formula; symmetry; theory; result
monoclinic B2S3; Cc; r2SCAN; "elastic modulus c44 78.4 GPa; elastic modulus c55 76.9 GPa; elastic modulus c66 67.5 GPa; elastic modulus c15 -9.3 GPa; elastic modulus c25 -4.0 GPa; elastic modulus c35 -13.4 GPa"
orthorhombic LiCd2CrF8; Cmmm; HSE06; magnitude of the largest Cr magnetic moment within atomic spheres 2.44 μ_B
rhombohedral Sn3(PO4)F3; R3; r2SCAN; "electron effective mass in the ab plane 1.2 m0; c-axis electron effective mass 1.7 m0"
hexagonal Y2ZnC; P63/mmc; r2SCAN; "EFG tensor eigenvalue Vzz for Y 2.41 ×10²¹ V/m²; η of the EFG at Y 0.00; EFG tensor eigenvalue Vzz for Zn -4.49 ×10²¹ V/m²; η of the EFG at Zn 0.00; magnitude of CQ(Zn) 13.2 MHz; frequency of the uppermost Zn NQR line 3.97 MHz"